## near-interface N_Si–H complex in SiO2/Si(001) model 2, a-SiO2 side of interface 1, d = 0.8 Å
HISS results
remark: one site in one model; one charge is only metastable; includes a wider rearrangement of the stack; its depth differs with its charge; the same calculation in HSE06 missed its lab check
defect level (0/-1) above E_V of silicon: 4.16 eV
defect level (0/-2) above E_V of silicon: 2.86 eV